## PtPdNi₂Si₂ (P3m1)
PBE results
density of states within about 0.2 eV of the Fermi level: 0.449 states/eV per atom

## CoNiSi₄ (R-3m)
PBE results
density of states within about 0.2 eV of the Fermi level: 0.178 states/eV per atom

## TiMoS₄ (P2/m), under biaxial strain of +2% in the (001) plane
LDA results
density of states within about 0.2 eV of the Fermi level: 0.578 states/eV per atom
energy relative to the unstrained cell: 8.889 meV/atom
mean in-plane stress, positive in tension: 3.728 GPa

## CoPd3 (P4/mmm)
PBEsol results
density of states within about 0.2 eV of the Fermi level: 1.577 states/eV per atom
mean Fermi velocity: 2.011 10⁵ m/s
spin polarisation near the Fermi level: -59.05 %
largest spin moment on one atom: 2.054 μB
lab value: CoPd3 (phase not stated): ordered moment 1.92 μB (for Co, neutron diffraction)

## YIn3 (Pm-3m), on the lattice of YTl3
r²SCAN results
density of states within about 0.2 eV of the Fermi level: 0.444 states/eV per atom
shear modulus (Hill average): 19.94 GPa
Young's modulus (Hill average): 51.71 GPa
elastic constant C11: 70.77 GPa
elastic constant C12: 28.23 GPa
elastic constant C44: 19.09 GPa

## ZrTiPdSi₃ (Amm2), keeping the ZrTiNiSi₃ lattice
PBEsol results
density of states within about 0.2 eV of the Fermi level: 0.692 states/eV per atom

## ScTaV₂Re₂ (Imm2), at a pressure of 8 GPa
PBEsol results
density of states within about 0.2 eV of the Fermi level: 0.452 states/eV per atom

## theta-TaN (P-6m2)
optB88-vdW results
density of states within about 0.2 eV of the Fermi level: 0.031 states/eV per atom

## MgScCH (P4/mmm)
rSCAN results
density of states within about 0.2 eV of the Fermi level: 0.123 states/eV per atom

## kappa-Fe₃AlC, +1.5% axial strain in the [001] direction
r²SCAN results
density of states within about 0.2 eV of the Fermi level: 0.727 states/eV per atom
spin polarisation near the Fermi level: -27.06 %
largest spin moment on one atom: 1.996 μB

## InCuH₂O₂ (P-4m2), at a pressure of 8 GPa
r2SCAN+rVV10 results
density of states within about 0.2 eV of the Fermi level: 0.073 states/eV per atom

## B2 NiAl
r²SCAN results
density of states within about 0.2 eV of the Fermi level: 0.404 states/eV per atom
mean Fermi velocity: 7.495 10⁵ m/s

## ordered SnSi₁.₅Ge₁.₅C (R3m)
r²SCAN results
density of states within about 0.2 eV of the Fermi level: 0.136 states/eV per atom

## CSi₃ (P3m1), +1% strain along the [0001] axis, no transverse cell relaxation
PBE results
density of states within about 0.2 eV of the Fermi level: 0.222 states/eV per atom
mean Fermi velocity: 5.020 10⁵ m/s
energy relative to the unstrained cell: 1.447 meV/atom
uniaxial stress, positive in tension: 3.043 GPa

## Co3NiAl4 (R3)
PBEsol results
density of states within about 0.2 eV of the Fermi level: 0.757 states/eV per atom

## TiTaAl₆ (C2/m)
PBE results
density of states within about 0.2 eV of the Fermi level: 0.310 states/eV per atom